{"formula": "VOF3", "sg": "P21/c", "xc": "DD-r2SCANH", "Eg^dir − Eg (DD-r2SCANH) [eV]": 0.02}
{"formula": "Sc4Os7Ge6", "sg": "Im-3m", "xc": "DFT (r2SCAN)", "calculated electronic band gap [eV]": 0.00}
{"formula": "LiBe2BO4", "sg": "I-42m", "xc": "r2SCAN, harmonic", "min. optical phonon freq. at Γ (DFT-r2SCAN, neg. if imag.) [1/cm]": 427, "largest vibrational wavenumber at the Brillouin-zone centre (r2SCAN, LO shift omitted) [1/cm]": 947, "r2SCAN minimum phonon frequency ω_min over cell-doubling modes (< 0 if imaginary) [1/cm]": 245, "r2SCAN most negative phonon frequency (0 if no imaginary modes) [1/cm]": 0, "phonon cutoff frequency from r2SCAN [1/cm]": 1165, "phonon DOS centroid (r2SCAN) [1/cm]": 630}
{"formula": "Cu2Be3Te4", "sg": "P-4m2", "case": "(114) surface", "xc": "r2SCAN+rVV10", "γ_surf [J/m²]": 0.47}